Calculated properties

## BaMg2O3 (space group #71)
DFT (r2SCAN) results
highest polar longitudinal frequency: 629 cm-1

## LiEuPS4 (space group #142)
r²SCAN and HSE06 results
highest polar longitudinal frequency: 587 cm-1